When the etch step (*NH)2(*O)SiF + HCl(g) → (*NH)2SiClF + *OH (HCl breaking the Si-O back bond; NH in place of two of the site's O neighbours) on α-cristobalite SiO$_2$(101) slab terminated by 4.9 single Si–OH groups per nm² of surface (A$_{cell}$ = 1.63 nm²) is calculated with r²SCAN+rVV10, the zero-point contribution to the activation barrier measured from the adsorbed reactant is 0.05 eV, the ZPE correction to the transition-state energy relative to the separated reactants is 0.10 eV, the ZPE(adsorbed reactant state) − ZPE(separated reactants) is 0.05 eV and the zero-point vibrational energy (ZPVE) contribution to the reaction energy from isolated reactants to product is 0.12 eV.